Computed values

At the rev-vdW-DF2 level, the band of the bend of OH bonded to Si (the higher in wavenumber of 2 such; one mode per cell) at the reacting site after the step O-H* + O-Ru(C5H5)* → (O)2Ru* + CpH (earlier: RuCp2 binds at O-H and loses Cp as CpH) on amorphous SiO₂ surface with 4.1 OH groups per nm² (1.5 nm² cell) (remark: such values missed their lab check in r2SCAN+rVV10; one small patch, and a learned potential made the glass; the product may have lower forms) shows a harmonic vibrational wavenumber ν̃ of 1091 cm^-1. At the DFT-r2SCAN level, the C_{O}–Ga_{In} pair in bixbyite In₂O₃ (charge +4, C1 symmetry, further mode above the host's phonon bands: the 2nd highest of 5 calculated, largest on an O with 1 Ga and 3 In as neighbours) (remark: the defect has a further local mode, which wasn't calculated) shows an ω_harm of 680 cm^-1.